Relaxed structures from a DFT study of C on Si's site near the interface of SiO2 on the polar faces of 4H-SiC

They can include metastable forms and reference structures, such as a clean host or a free molecule. Learned potentials proposed many of the starting structures, and made any amorphous part.

A periodic cell (C92H8O63Si119, charge -2), relaxed in r2SCAN:
282
Lattice="11.0972 0 0 -0.4268 11.089 0 -0.8096 0.6209 25.9901" pbc="T T T"
C 4.079 4.644 0.456
C 4.973 1.643 0.583
C 3.17 7.638 0.558
C 10.875 0.124 0.738
C 7.986 1.065 0.711
C 1.914 2.397 0.722
C 7.052 3.909 0.749
C 0.991 5.322 0.692
C 6.174 6.876 0.658
C 8.298 9.042 0.674
C 2.341 10.584 0.723
C 10.033 3.076 0.754
C 9.198 6.085 0.782
C 0.2 8.305 0.773
C 5.324 9.826 0.752
Si 2.779 5.866 1.137
Si 3.661 2.905 1.192
Si 6.614 2.194 1.325
Si 5.748 5.141 1.27
Si 7.867 7.336 1.328
Si 4.887 8.093 1.296
Si 1.913 8.836 1.304
Si 7.054 10.335 1.254
Si 4.06 11.061 1.327
Si 1.48 0.681 1.36
Si 0.629 3.59 1.354
Si 8.756 4.335 1.362
Si -0.21 6.601 1.413
Si 10.001 9.514 1.359
Si 9.665 1.381 1.471
C 3.638 2.898 3.131
C 2.77 5.845 3.092
C 1.488 0.668 3.238
C 6.609 2.154 3.208
C 0.636 3.616 3.231
C 8.752 4.36 3.236
C 5.742 5.116 3.17
C 7.889 7.321 3.21
C 4.888 8.076 3.182
C 1.923 8.806 3.197
C 10.016 9.528 3.24
C 7.052 10.311 3.169
C 4.055 11.044 3.21
C 9.618 1.396 3.306
C -0.209 6.579 3.263
Si 6.191 0.427 3.839
Si 3.201 1.177 3.834
Si 5.325 3.385 3.812
Si 2.355 4.124 3.795
Si 7.45 5.593 3.833
Si 4.462 6.343 3.792
Si 1.513 7.068 3.826
Si 6.6 8.571 3.81
Si 3.624 9.309 3.837
Si 0.227 1.897 3.888
Si 8.312 2.629 3.87
Si 10.465 4.845 3.867
Si 9.595 7.806 3.865
Si 0.638 10.025 3.857
Si 8.738 10.757 3.876
C 6.18 0.398 5.737
C 3.197 1.149 5.744
C 5.322 3.359 5.725
C 2.356 4.102 5.714
C 7.452 5.577 5.728
C 4.462 6.322 5.707
C 1.504 7.054 5.726
C 6.599 8.543 5.718
C 3.618 9.281 5.737
C 0.212 1.877 5.774
C 8.308 2.614 5.754
C 10.453 4.83 5.751
C 9.593 7.787 5.753
C 0.633 10.008 5.757
C 8.735 10.736 5.762
Si 5.741 5.092 6.346
Si 7.873 7.309 6.35
Si 1.495 0.65 6.388
Si 9.59 1.378 6.373
Si 6.598 2.12 6.365
Si 3.623 2.871 6.37
Si 0.654 3.61 6.366
Si 8.737 4.343 6.357
Si 2.771 5.824 6.363
Si -0.204 6.56 6.357
Si 4.895 8.047 6.356
Si 1.921 8.778 6.373
Si 10.022 9.513 6.383
Si 7.024 10.26 6.381
Si 4.048 11.004 6.375
C 8.745 4.347 8.243
C 5.741 5.102 8.238
C -0.199 6.573 8.242
C 7.877 7.321 8.235
C 1.495 0.658 8.287
C 9.591 1.382 8.254
C 6.596 2.116 8.257
C 3.628 2.876 8.281
C 0.658 3.616 8.252
C 2.774 5.83 8.272
C 4.9 8.055 8.261
C 1.923 8.785 8.274
C 10.025 9.526 8.275
C 7.028 10.267 8.281
C 4.049 11.01 8.281
Si 10.053 3.099 8.849
Si 7.008 3.849 8.835
Si 9.177 6.102 8.828
Si 7.889 0.907 8.911
Si 4.897 1.64 8.937
Si 1.926 2.39 8.919
Si 4.05 4.599 8.914
Si 1.067 5.336 8.902
Si 6.177 6.823 8.886
Si 3.204 7.555 8.911
Si 0.214 8.294 8.897
Si 8.311 9.037 8.899
Si 5.323 9.775 8.918
Si 2.347 10.513 8.913
Si -0.648 11.255 8.904
C 10.065 3.093 10.717
C 7.006 3.846 10.694
C 9.178 6.112 10.685
C 7.896 0.918 10.834
C 1.928 2.402 10.834
C 4.054 4.603 10.828
C 1.069 5.337 10.822
C 6.183 6.825 10.793
C 3.21 7.563 10.828
C 0.214 8.292 10.794
C 8.312 9.043 10.799
C 5.326 9.78 10.835
C 2.346 10.519 10.813
C -0.648 11.265 10.802
C 4.898 1.641 10.872
Si 8.749 4.349 11.123
Si 1.489 0.667 11.419
Si 5.787 5.081 11.4
Si -0.243 6.555 11.403
Si 7.901 7.294 11.398
Si 1.915 8.792 11.428
Si 10.029 9.534 11.401
Si 7.039 10.272 11.45
Si 9.611 1.419 11.459
Si 6.619 2.161 11.457
Si 3.621 2.889 11.506
Si 0.617 3.61 11.462
Si 2.782 5.835 11.456
Si 4.918 8.052 11.474
Si 4.037 10.992 11.49
C 8.752 4.319 12.854
C 1.493 0.651 13.286
C 5.828 5.059 13.286
C -0.27 6.517 13.308
C 7.914 7.254 13.302
C 1.895 8.775 13.316
C 10.028 9.54 13.28
C 9.6 1.433 13.446
C 6.633 2.159 13.398
C 0.579 3.604 13.422
C 2.796 5.839 13.37
C 4.931 8.038 13.434
C 7.035 10.261 13.352
C 4.034 10.963 13.431
C 3.592 2.895 13.49
Si 7.647 5.423 13.827
Si 8.37 2.852 13.915
Si 10.215 4.777 13.875
Si 4.566 6.277 13.932
Si 1.432 7.049 13.909
Si 9.611 7.795 13.853
Si 0.627 10.019 13.899
Si 6.187 0.414 13.983
Si 3.169 1.121 14
Si 0.242 1.85 13.995
Si 5.361 3.392 13.967
Si 2.259 4.175 14.048
Si 6.678 8.507 13.985
Si 8.744 10.76 13.95
Si 3.57 9.2 14.062
C 8.736 4.383 15.179
H 1.278 7.115 15.358
O 9.558 7.918 15.495
O 6.082 0.426 15.61
O 2.946 0.975 15.643
O 5.522 3.597 15.613
O 4.792 6.138 15.573
O 7.008 8.542 15.63
O 0.662 10.166 15.555
O 8.755 10.49 15.592
O 0.44 1.625 15.67
O 2.015 4.465 15.673
O 3.336 8.949 15.701
Si 8.512 8.975 16.153
Si 1.511 0.49 16.262
H 8.718 4.426 16.266
Si 5.195 4.887 16.53
H 10.4 1.846 16.975
Si 2.417 5.127 17.098
O 2.486 6.741 17.12
Si 6.226 0.749 17.168
Si 3.11 8.241 17.157
O 7.43 1.803 17.371
O 3.888 4.542 17.428
O 6.269 5.255 17.686
O 8.799 8.91 17.728
O 4.871 1.435 17.759
O 4.596 8.169 17.808
O 10.051 1.646 17.858
O 6.098 10.419 17.911
O 1.147 11.394 17.877
O 2.101 9.048 18.158
O 1.492 4.606 18.321
Si 8.636 2.152 18.389
O 8.672 3.771 18.625
Si 5.597 9.083 18.682
O 8.958 6.503 18.928
Si 8.462 8.051 19.044
Si 1.383 10.232 19.023
Si 4.502 2.194 19.144
O 2.94 2.591 19.239
O 6.847 8.176 19.192
Si 5.829 5.01 19.267
O 5.445 3.451 19.444
Si 1.855 3.713 19.636
Si 8.638 5.055 19.619
O 8.316 1.301 19.734
H 4.767 5.91 19.706
O -0.095 9.893 19.664
O 4.756 9.55 19.963
O 0.49 3.021 20.157
O 7.137 5.228 20.197
O 4.852 1.138 20.308
O 2.391 10.605 20.267
O 9.189 8.695 20.355
C -0.953 9.612 20.744
Si 3.973 10.735 20.707
O 9.669 4.742 20.817
O 2.421 4.636 20.87
Si 8.834 0.924 21.213
O 9.507 10.781 21.198
Si -0.521 3.5 21.341
O 9.658 2.235 21.728
O 0.987 6.655 21.685
O -0.221 9.082 21.811
O 7.468 0.7 22.109
Si 1.629 5.235 22.167
O 4.539 10.633 22.221
O 0.43 4.157 22.504
Si 0.157 7.701 22.612
Si 5.683 11.496 23.015
O 9.94 6.891 23.151
O 2.527 5.536 23.477
O 5.289 1.617 23.695
O 1.14 8.045 23.86
O 8.886 4.499 24.055
O 4.137 3.722 24.152
O 3.934 8.194 24.213
O 6.674 8.288 24.232
O 2.682 1.597 24.3
O 9.786 2.066 24.312
O 5.088 6.016 24.257
O 2.424 10.158 24.297
O 8.729 10.408 24.299
O 6.183 10.695 24.309
O 0.028 11.283 24.3
Si 9.605 5.942 24.43
Si 3.694 5.19 24.573
Si 4.144 2.217 24.677
Si 2.435 8.593 24.695
Si 5.324 7.537 24.785
Si 7.339 9.694 24.822
Si 1.533 11.357 24.876
Si 9.659 11.655 24.875
Si 8.816 3.166 25.028
O -0.071 5.758 25.231
O 7.454 2.192 25.29
O 8.545 6.798 25.316
H 1.018 3.024 25.617
H 6.276 4.515 25.645
H -0.638 8.876 25.668
H 4.481 10.464 25.65

A periodic cell (C92H8O63Si119, charge -2), relaxed in r2SCAN:
282
Lattice="11.0972 0 0 -0.4268 11.089 0 -0.8096 0.6209 25.9901" pbc="T T T"
C 4.01 4.686 0.461
C 4.865 1.691 0.644
C 0.92 5.348 0.634
C 3.152 7.684 0.633
C 7.926 1.082 0.721
C 6.99 3.922 0.746
C 9.153 6.1 0.734
C 6.127 6.899 0.681
C 8.251 9.067 0.66
C 2.242 10.6 0.708
C 10.813 0.202 0.847
C 1.851 2.426 0.752
C 9.985 3.067 0.75
C 0.153 8.34 0.764
C 5.273 9.861 0.755
Si 2.706 5.921 1.094
Si 3.572 2.951 1.219
Si 5.697 5.168 1.247
Si 7.013 10.359 1.224
Si 1.369 0.693 1.341
Si 6.557 2.205 1.315
Si 0.566 3.621 1.326
Si 8.716 4.342 1.32
Si 7.834 7.361 1.299
Si 4.838 8.126 1.301
Si 1.861 8.857 1.302
Si 9.979 9.609 1.287
Si 3.968 11.072 1.308
Si -0.258 6.637 1.357
Si 9.628 1.375 1.482
C 2.72 5.868 3.096
C 6.564 2.177 3.218
C 3.593 2.932 3.157
C 0.594 3.641 3.23
C 8.711 4.383 3.221
C 5.702 5.135 3.169
C -0.246 6.594 3.239
C 7.859 7.342 3.201
C 4.863 8.1 3.204
C 1.879 8.836 3.215
C 9.977 9.538 3.236
C 7.016 10.335 3.168
C 4.006 11.059 3.212
C 1.463 0.702 3.263
C 9.562 1.431 3.34
Si 6.149 0.447 3.823
Si 3.161 1.201 3.834
Si 5.285 3.412 3.815
Si 2.312 4.155 3.79
Si 10.423 4.87 3.846
Si 7.419 5.618 3.81
Si 4.422 6.366 3.784
Si 1.472 7.098 3.807
Si 9.568 7.833 3.845
Si 6.578 8.594 3.802
Si 3.582 9.329 3.833
Si 0.592 10.057 3.845
Si 0.188 1.917 3.887
Si 8.274 2.66 3.865
Si 8.716 10.774 3.863
C 6.162 0.426 5.738
C 5.303 3.392 5.734
C 2.331 4.136 5.723
C 10.432 4.861 5.749
C 7.433 5.607 5.726
C 4.444 6.353 5.713
C 1.482 7.083 5.728
C 6.587 8.574 5.723
C 3.6 9.314 5.748
C 3.183 1.184 5.757
C 0.193 1.911 5.784
C 8.282 2.65 5.764
C 9.578 7.812 5.754
C 0.613 10.04 5.766
C 8.717 10.764 5.768
Si 5.723 5.12 6.338
Si -0.224 6.586 6.348
Si 7.863 7.334 6.34
Si 4.88 8.075 6.347
Si 1.476 0.677 6.381
Si 9.571 1.405 6.362
Si 6.577 2.146 6.359
Si 3.605 2.901 6.368
Si 0.63 3.638 6.359
Si 8.72 4.372 6.352
Si 2.753 5.853 6.358
Si 1.899 8.807 6.366
Si 10.005 9.538 6.376
Si 7.012 10.285 6.373
Si 4.033 11.034 6.373
C 8.738 4.356 8.247
C 5.734 5.108 8.239
C -0.206 6.578 8.244
C 7.871 7.328 8.235
C 1.485 0.666 8.292
C 9.582 1.387 8.255
C 6.586 2.121 8.259
C 3.619 2.883 8.284
C 0.648 3.626 8.256
C 2.765 5.839 8.276
C 4.895 8.06 8.263
C 1.914 8.792 8.277
C 10.017 9.53 8.282
C 7.021 10.274 8.285
C 4.042 11.015 8.288
Si 10.047 3.099 8.845
Si 7.002 3.852 8.83
Si 9.172 6.109 8.825
Si 7.883 0.909 8.91
Si 4.89 1.645 8.932
Si 1.916 2.394 8.917
Si 4.042 4.603 8.909
Si 1.061 5.34 8.903
Si 6.175 6.825 8.881
Si 3.199 7.56 8.909
Si 0.207 8.295 8.897
Si 8.305 9.039 8.9
Si 5.32 9.777 8.919
Si 2.34 10.516 8.912
Si -0.656 11.259 8.903
C 10.07 3.072 10.719
C 7.006 3.828 10.692
C 9.183 6.101 10.686
C 7.899 0.898 10.838
C 1.926 2.388 10.838
C 4.058 4.588 10.83
C 1.072 5.322 10.827
C 6.191 6.809 10.791
C 3.219 7.548 10.83
C 0.217 8.277 10.803
C 8.316 9.025 10.811
C 5.334 9.764 10.841
C 2.349 10.504 10.815
C -0.648 11.253 10.811
C 4.899 1.629 10.876
Si 8.753 4.333 11.11
Si 1.494 0.652 11.422
Si 5.793 5.069 11.391
Si -0.233 6.54 11.407
Si 7.906 7.278 11.404
Si 1.925 8.776 11.431
Si 10.035 9.52 11.412
Si 9.608 1.399 11.466
Si 6.627 2.139 11.454
Si 3.621 2.876 11.505
Si 0.623 3.597 11.463
Si 2.787 5.821 11.459
Si 4.934 8.036 11.473
Si 7.046 10.255 11.465
Si 4.045 10.976 11.492
C 8.77 4.305 12.838
C 1.508 0.639 13.288
C 5.847 5.042 13.277
C -0.248 6.5 13.319
C 7.939 7.237 13.314
C 1.924 8.759 13.319
C 10.05 9.521 13.291
C 6.651 2.138 13.392
C 0.594 3.586 13.432
C 2.817 5.822 13.372
C 4.973 8.013 13.425
C 7.059 10.242 13.374
C 4.055 10.944 13.43
C 9.614 1.411 13.467
C 3.611 2.879 13.482
Si 7.667 5.402 13.816
Si 8.386 2.843 13.897
Si 10.226 4.757 13.869
Si 4.59 6.257 13.936
Si 1.46 7.034 13.921
Si 9.636 7.777 13.881
Si 0.657 10.001 13.902
Si 6.205 0.393 13.997
Si 3.19 1.103 13.998
Si 0.258 1.829 14.027
Si 5.382 3.371 13.966
Si 6.717 8.487 14.023
Si 8.768 10.73 13.988
Si 2.28 4.156 14.053
Si 3.616 9.166 14.052
C 8.745 4.367 15.165
H 1.319 7.104 15.373
O 9.611 7.894 15.517
O 6.107 0.407 15.618
O 2.975 0.961 15.635
O 5.57 3.565 15.597
O 4.827 6.099 15.569
O 0.715 10.137 15.552
O 8.801 10.451 15.628
O 0.46 1.584 15.692
O 2.035 4.429 15.673
O 7.078 8.51 15.663
O 3.479 8.841 15.673
Si 8.584 8.94 16.233
Si 1.554 0.459 16.27
H 8.724 4.402 16.25
Si 5.231 4.843 16.53
H 10.389 1.564 17.102
Si 2.458 5.043 17.121
O 2.567 6.66 17.126
Si 3.275 8.127 17.133
Si 6.226 0.665 17.198
O 3.935 4.457 17.414
O 7.47 1.649 17.457
O 6.324 5.225 17.645
O 4.879 1.409 17.747
O 8.924 8.851 17.81
O 4.722 8.035 17.858
O 6.093 10.309 17.885
O 1.211 11.344 17.875
O 10.05 1.285 17.964
O 2.304 9.036 18.034
O 1.543 4.474 18.32
O 8.917 6.284 18.347
Si 8.685 1.94 18.484
O 8.833 3.564 18.524
Si 5.731 8.963 18.725
Si 8.594 7.755 18.99
Si 1.661 10.185 18.958
Si 4.609 2.173 19.169
O 6.996 8.054 19.177
Si 5.986 4.978 19.252
Si 8.803 4.973 19.306
O 3.065 2.6 19.414
O 5.567 3.434 19.4
Si 1.907 3.694 19.722
H 4.967 5.888 19.765
O 0.451 9.491 19.847
O 8.332 1.249 19.905
O 7.376 5.144 20.062
O 5.01 9.462 20.069
O 2.724 10.678 20.067
O 5.156 1.109 20.241
O 0.554 2.973 20.272
O 10.011 5.008 20.369
O 9.373 7.725 20.417
Si 4.225 10.732 20.68
O 2.359 4.776 20.857
C 0.255 10.022 21.118
Si -0.517 3.752 21.236
Si 8.553 1.462 21.497
O 0.76 6.755 21.462
O 9.275 2.913 21.615
Si -0.667 7.507 21.693
O -0.282 9.132 21.899
Si 1.528 5.464 22.113
O 7.118 1.365 22.246
O 4.584 10.713 22.245
O 9.142 11.491 22.155
O 0.331 4.382 22.471
O 9.668 6.762 22.933
Si 5.999 0.573 23.133
O 2.513 5.663 23.363
Si 9.539 11.485 23.752
O 5.067 1.567 23.941
O 8.82 4.446 24.087
O 1.112 7.847 24.085
O -0.02 11.229 24.078
O 9.634 1.95 24.171
O 3.942 3.753 24.17
O 6.595 8.293 24.241
O 8.759 10.127 24.234
Si 9.533 5.923 24.344
O 5.016 6.032 24.28
O 3.903 8.267 24.277
O 2.382 10.175 24.337
O 6.287 10.781 24.255
O 2.473 1.655 24.376
Si 3.582 5.262 24.532
Si 2.329 8.569 24.7
Si 3.913 2.278 24.773
Si 5.247 7.563 24.801
Si 7.317 9.666 24.798
Si 1.395 11.326 24.83
Si 8.801 3.071 25.013
O -0.173 5.69 25.192
O 7.388 2.196 25.317
O 8.511 6.813 25.264
H 0.969 3.036 25.647
H 6.206 4.515 25.641
H -0.621 8.909 25.657
H 4.412 10.468 25.652

A periodic cell (C92H8O63Si119, charge -2), relaxed in r2SCAN:
282
Lattice="11.0972 0 0 -0.4268 11.089 0 -0.8096 0.6209 25.9901" pbc="T T T"
C 4.065 4.621 0.521
C 3.152 7.625 0.588
C 8.277 9.033 0.639
C 7.958 1.043 0.726
C 4.899 1.634 0.681
C 0.975 5.301 0.726
C 6.145 6.86 0.688
C 2.263 10.565 0.707
C 1.885 2.389 0.776
C 10.023 3.028 0.771
C 7.028 3.882 0.769
C 9.186 6.055 0.763
C 0.166 8.296 0.773
C 5.295 9.819 0.751
C 10.842 0.168 0.864
Si 2.751 5.855 1.155
Si 7.041 10.322 1.221
Si 6.591 2.165 1.336
Si 3.607 2.894 1.257
Si 8.749 4.299 1.345
Si 5.741 5.126 1.287
Si 7.862 7.329 1.298
Si 4.862 8.087 1.297
Si 1.869 8.825 1.3
Si 9.995 9.577 1.294
Si 3.993 11.029 1.329
Si 1.392 0.66 1.358
Si 0.598 3.572 1.373
Si -0.232 6.596 1.399
Si 9.655 1.338 1.499
C 2.752 5.843 3.119
C 6.588 2.149 3.231
C 3.616 2.899 3.18
C 8.735 4.354 3.238
C 5.729 5.109 3.191
C 7.877 7.316 3.2
C 4.872 8.07 3.194
C 1.898 8.805 3.207
C 9.991 9.51 3.238
C 7.033 10.306 3.164
C 4.023 11.026 3.222
C 1.484 0.674 3.273
C 0.616 3.608 3.262
C -0.226 6.569 3.266
C 9.581 1.403 3.352
Si 6.167 0.419 3.83
Si 5.308 3.383 3.834
Si 2.335 4.124 3.813
Si 7.444 5.594 3.825
Si 4.448 6.34 3.805
Si 1.491 7.074 3.824
Si 6.593 8.569 3.8
Si 3.597 9.302 3.84
Si 0.606 10.03 3.849
Si 3.179 1.172 3.852
Si 0.206 1.887 3.907
Si 8.294 2.633 3.881
Si 10.442 4.842 3.869
Si 9.582 7.81 3.858
Si 8.731 10.748 3.87
C 6.171 0.41 5.739
C 5.314 3.378 5.741
C 2.344 4.122 5.733
C 7.444 5.593 5.731
C 4.455 6.339 5.719
C 1.493 7.069 5.734
C 6.592 8.559 5.716
C 3.607 9.298 5.747
C 3.193 1.168 5.764
C 0.203 1.894 5.794
C 8.292 2.635 5.772
C 10.442 4.845 5.76
C 9.585 7.798 5.757
C 0.622 10.023 5.764
C 8.724 10.748 5.768
Si 5.733 5.108 6.346
Si 7.868 7.323 6.344
Si 1.485 0.662 6.389
Si 9.579 1.391 6.369
Si 6.586 2.132 6.366
Si 3.615 2.888 6.379
Si 0.639 3.623 6.37
Si 8.728 4.359 6.361
Si 2.763 5.841 6.369
Si -0.217 6.574 6.355
Si 4.887 8.063 6.353
Si 1.907 8.794 6.373
Si 10.011 9.525 6.379
Si 7.018 10.271 6.375
Si 4.041 11.02 6.378
C 8.736 4.355 8.246
C 5.732 5.106 8.239
C -0.206 6.576 8.241
C 7.867 7.327 8.23
C 1.486 0.663 8.29
C 9.581 1.386 8.252
C 6.584 2.12 8.257
C 3.618 2.881 8.286
C 0.649 3.624 8.257
C 2.765 5.837 8.277
C 4.892 8.059 8.259
C 1.913 8.791 8.274
C 10.017 9.529 8.275
C 7.018 10.273 8.278
C 4.041 11.014 8.284
Si 10.044 3.101 8.845
Si 6.999 3.852 8.832
Si 9.169 6.11 8.822
Si 7.88 0.911 8.906
Si 4.887 1.645 8.936
Si 1.915 2.395 8.921
Si 4.039 4.603 8.915
Si 1.059 5.341 8.907
Si 6.17 6.826 8.881
Si 3.195 7.56 8.911
Si 0.205 8.295 8.895
Si 8.302 9.04 8.894
Si 5.314 9.778 8.916
Si 2.339 10.516 8.913
Si -0.658 11.26 8.9
C 10.06 3.088 10.71
C 6.994 3.841 10.686
C 9.172 6.114 10.675
C 7.887 0.915 10.82
C 1.916 2.401 10.834
C 4.045 4.6 10.829
C 1.061 5.335 10.824
C 6.175 6.821 10.782
C 3.202 7.558 10.823
C 0.205 8.287 10.791
C 8.303 9.038 10.793
C 5.317 9.775 10.827
C 2.339 10.515 10.809
C -0.658 11.266 10.796
C 4.888 1.642 10.873
Si 8.742 4.348 11.104
Si 1.482 0.665 11.414
Si 9.597 1.418 11.45
Si 6.616 2.155 11.449
Si 5.78 5.084 11.391
Si -0.247 6.554 11.403
Si 7.89 7.292 11.389
Si 1.908 8.789 11.426
Si 10.023 9.534 11.394
Si 7.028 10.273 11.44
Si 3.608 2.89 11.51
Si 0.613 3.613 11.462
Si 2.774 5.835 11.464
Si 4.911 8.049 11.466
Si 4.034 10.99 11.493
C 8.752 4.332 12.83
C 1.489 0.662 13.27
C 5.827 5.067 13.271
C -0.273 6.525 13.309
C 7.911 7.261 13.286
C 1.895 8.784 13.303
C 10.027 9.547 13.261
C 7.031 10.273 13.327
C 9.598 1.443 13.427
C 6.634 2.168 13.378
C 0.576 3.612 13.421
C 2.795 5.847 13.376
C 4.934 8.039 13.408
C 4.038 10.971 13.426
C 3.592 2.905 13.483
Si 7.647 5.428 13.806
Si 8.368 2.869 13.884
Si 10.207 4.783 13.863
Si 4.572 6.283 13.939
Si 1.434 7.064 13.917
Si 9.604 7.808 13.856
Si 0.628 10.03 13.892
Si 8.741 10.768 13.926
Si 6.192 0.426 13.987
Si 3.168 1.127 13.994
Si 0.24 1.854 14.005
Si 5.363 3.398 13.967
Si 6.675 8.52 13.967
Si 2.254 4.184 14.067
Si 3.578 9.199 14.05
C 8.729 4.393 15.157
H 1.276 7.139 15.365
O 9.539 7.945 15.482
O 0.669 10.178 15.533
O 6.138 0.481 15.605
O 2.947 0.985 15.62
O 5.552 3.602 15.594
O 4.829 6.13 15.564
O 6.996 8.57 15.594
O 8.745 10.521 15.551
O 0.442 1.628 15.658
O 1.986 4.471 15.681
O 3.383 8.908 15.661
Si 8.494 9.015 16.143
H 8.707 4.427 16.244
Si 1.52 0.494 16.267
Si 5.208 4.875 16.538
H 10.386 1.812 17.042
Si 2.419 5.112 17.125
O 2.524 6.721 17.091
Si 3.171 8.217 17.142
Si 6.237 0.78 17.187
O 7.47 1.787 17.447
O 3.892 4.506 17.396
O 4.887 1.532 17.698
O 6.289 5.221 17.677
O 8.752 9.013 17.692
O 4.652 8.136 17.782
O 10.065 1.568 17.919
O 6.032 10.433 17.901
O 1.188 11.409 17.854
O 2.202 9.085 18.074
O 1.525 4.589 18.363
Si 8.68 2.138 18.474
O 8.772 3.768 18.612
O 8.879 6.536 18.624
Si 5.616 9.071 18.689
Si 8.494 8.087 19.001
Si 1.42 10.2 18.981
Si 4.511 2.213 19.128
O 2.933 2.553 19.248
O 6.867 8.184 19.166
Si 5.902 5.017 19.286
O 5.427 3.485 19.477
Si 8.732 5.162 19.466
O 0.006 9.835 19.614
Si 1.848 3.665 19.68
H 4.868 5.952 19.722
O 8.351 1.35 19.857
O 4.79 9.509 19.99
O 7.254 5.218 20.148
O 4.93 1.111 20.215
O 0.436 3.052 20.201
O 2.449 10.629 20.194
C -0.412 8.593 20.294
O 9.214 8.722 20.276
O 9.909 5.108 20.566
Si 3.998 10.735 20.659
O 2.477 4.509 20.941
Si -0.577 3.784 21.267
Si 8.558 1.447 21.455
O 9.246 2.903 21.675
O -0.146 8.907 21.739
O 1.207 6.622 21.751
O 9.173 11.485 22.11
O 7.103 1.277 22.179
Si 1.695 5.175 22.212
O 4.487 10.698 22.205
O 0.387 4.225 22.507
Si 0.239 7.612 22.595
O 10.049 6.73 23.147
Si 5.565 11.565 23.062
O 2.525 5.401 23.578
Si 9.579 11.439 23.688
O 1.13 7.99 23.937
O 5.113 1.403 24.011
O 0.033 11.188 24.027
O 8.931 4.394 24.125
O 6.32 10.659 24.143
O 9.686 1.881 24.191
O 3.917 8.184 24.241
O 8.818 10.087 24.226
O 4.199 3.666 24.26
O 5.063 5.981 24.311
O 6.647 8.207 24.266
O 2.525 1.65 24.392
Si 9.656 5.844 24.435
O 2.412 10.164 24.351
Si 3.701 5.128 24.644
Si 2.413 8.586 24.709
Si 4 2.19 24.814
Si 5.288 7.507 24.81
Si 7.366 9.612 24.763
Si 1.414 11.332 24.832
Si 8.862 3.006 25.029
O 7.433 2.15 25.325
O -0.039 5.671 25.283
O 8.594 6.741 25.304
H 4.447 10.452 25.647
H 0.998 3.017 25.672
H 6.251 4.476 25.665
H -0.658 8.879 25.667
